Calculated properties

When HfTaSi [Pnma] is calculated with r²SCAN, the mass per unit volume is 12.27 g cm⁻³, the average nearest-neighbour interatomic distance is 2.639 Å, the a is 6.949 Å, the unit-cell parameter b is 3.596 Å, the c is 8.396 Å and the mean bond length at the Ta site for 6-fold coordination is 2.681 Å. When La2Ir3NiAs2P2 [P2] (2 + 2 superlattice) is calculated with r²SCAN, the mass per unit volume is 10.52 g cm⁻³, the average nearest-neighbour interatomic distance is 2.551 Å, the a is 6.040 Å, the unit-cell parameter b is 6.185 Å, the c is 9.506 Å and the conventional unit-cell parameter β is 90.05 deg. When Po₃AsP [P2/c] (SL with (m, n) = (2, 2)) is calculated with r2SCAN+D3(BJ), the mass per unit volume is 8.256 g cm⁻³, the average nearest-neighbour interatomic distance is 2.789 Å, the a is 10.16 Å, the unit-cell parameter b is 8.205 Å, the c is 7.074 Å and the conventional unit-cell parameter β is 91.52 deg. When Pd3Pb (Pm-3m) is measured, the density is 13.32 g/cm³ (synthetic) and a = 4.022 Å (ordered Cu3Au type). We ran r²SCAN on Cu3Au-type Pd₃Pb and found that its mass per unit volume is 12.96 g cm⁻³, its average nearest-neighbour interatomic distance is 2.879 Å, its a is 4.071 Å and its mean bond length at the Pb site for 12-fold coordination is 2.879 Å. We ran PBEsol on Mn₄Fe [I4/m] and found that its mass per unit volume is 8.647 g cm⁻³, its average nearest-neighbour interatomic distance is 2.386 Å, its a is 6.184 Å, its c is 2.768 Å and its mean bond length at the Mn site for 8-fold coordination is 2.398 Å. When SrCaAg₂AsP [P3m1] (SL with (m, n) = (1, 1)) is calculated with r²SCAN, the mass per unit volume is 5.444 g cm⁻³, the average nearest-neighbour interatomic distance is 2.781 Å, the a is 4.434 Å, the c is 8.049 Å, the mean bond length at the As site for 3-fold coordination is 2.562 Å and the mean bond length at the P site for 3-fold coordination is 2.561 Å. We ran PBEsol on ordered Ta₀.₅Nb₀.₅Co₂ [Pmma] (SL with (m, n) = (2, 2)) and found that its mass per unit volume is 11.58 g cm⁻³, its average nearest-neighbour interatomic distance is 2.474 Å, its a is 4.692 Å, its unit-cell parameter b is 4.693 Å, its c is 6.635 Å and its mean bond length at the Ta site for 16-fold coordination is 2.780 Å. When InBiSe₂ [R3̄m] is calculated with r²SCAN, the mass per unit volume is 6.968 g cm⁻³, the average nearest-neighbour interatomic distance is 3.026 Å, the a is 4.281 Å, the c is 21.71 Å and the mean bond length at the Se site for 6-fold coordination is 3.064 Å.